DFT results

orthorhombic AuCuTe [Cmcm] by r²SCAN+rVV10 => theoretical bandgap energy 0.0 eV